{"compound": "regular Si atom (as a self-trapping site) near the interface of amorphous HfO2 on amorphous SiO2", "system": "2.9 Å into the amorphous SiO2 from interface 1, at a site bonded to 4 O, Fermi level at the VBM of amorphous HfO2", "method": "DFT (r2SCAN)", "remark": "one site in one model; not checked against measurements", "E_form in charge state q = 0, referenced to the as-built neutral configuration [eV]": 0.00, "E_form in charge state q = -1, referenced to the as-built neutral configuration [eV]": 5.36}
{"compound": "a regular Hf atom (as a self-trapping site) near the interface of HfO2/SiO2 on Si(001)", "system": "0.7 Å into the amorphous SiO2 from interface 2, the first interface of SiO2 with HfO2, at a site bonded to 5 O, Fermi level at the VBM of Si", "method": "hybrid DFT (HSE06)", "remark": "one site in one model; not checked against measurements", "E_form in charge state q = 0, referenced to the as-built neutral configuration [eV]": 0.00}